Computed values

monoclinic hafnium(IV) oxide, W_{Hf}-Va_{O} complex, O sublattice position coordinated by 4 Hf atoms, mean separation 2.20 Å, total spin magnetization 1 μB (charge state +1), 2 μB (charge state 0) / r²SCAN (remark: the host also self-traps holes; from an extrapolated curve; such barriers missed their lab check, and real ones can be far lower) / classical activation energy for hole capture at charge 0, from the CC diagram: 1.70 eV